{"compound": "Ag1 Au2", "space_group": "Cmcm", "system": "same cell size and shape as PdAu2", "method": "DFT (PBE)", "calculated band gap [eV]": 0.0}
{"compound": "Mo1 Nb1 S8 Ti2", "space_group": "C2/m", "system": "(100) plane strained biaxially by +1%, remaining dimensions unchanged", "method": "DFT (PBEsol)", "mean nearest-neighbor separation [Å]": 2.415, "distance from niobium to the closest atom in its first coordination shell [Å]": 2.445, "longest center-to-vertex distance in the Nb coordination polyhedron [Å]": 2.450}